Calculated properties

[HSE06] rhombohedral YRu (R-3m): calculated Eg = 0.00 eV
[TASK] trigonal Se (P3121), +1.5% shear strain between [0001] and [1-100]: calculated Eg = 1.87 eV [experimental value: unstrained Se (grey (trigonal), P3121): band gap = 1.8 eV]
[PBEsol] tetragonal WPd9Au2 (I4/mmm): calculated Eg = 0.00 eV
[r2SCAN] trigonal CsRbCu2SbP (P-3m1): calculated Eg = 0.00 eV
[PBEsol] Cs2YBiS4 (P2/m): calculated Eg = 1.93 eV
[HSE03] Ti3AlC2 (P63/mmc), +3% shear strain between [1-100] and [0001]: calculated Eg = 0.00 eV [experimental value: unstrained Ti3AlC2 (MAX phase, P63/mmc): band gap = 0 eV (a metal, no gap)]
[PBE0] Sr2RhH5 (I4mm): calculated Eg = 1.77 eV
[HSEsol] hexagonal CrMoB4 (P6/mmm): calculated Eg = 0.00 eV
[PBEsol] orthorhombic CsRbO2 (C222_1), C2 ordered phase, 75% dissimilar pairs: calculated Eg = 2.01 eV
[HSE06] tetragonal Sc5RhPd4 (P4/mmm), biaxially strained by +2% in the (100) plane: calculated Eg = 0.00 eV
[r2SCAN+D3(BJ)] monoclinic HfTiVSe6 (Cm), [010] axis strained uniaxially by +3%: calculated Eg = 0.00 eV
[LDA+U] tetragonal rubidium tetrafluoromanganate(II) (I4/mmm): calculated Eg = 2.51 eV
[HSE12s] orthorhombic TaNiB (Cmcm), P = 8 GPa: calculated Eg = 0.00 eV
[HSE06] InGaB2As4 (Cm), at 5 GPa: calculated Eg = 0.82 eV
[DD-r2SCANH] cubic KBaHgSb (P-43m): calculated Eg = 1.29 eV
[RS-DDH] tetragonal CsK2MnS4 (I-42m): calculated Eg = 2.66 eV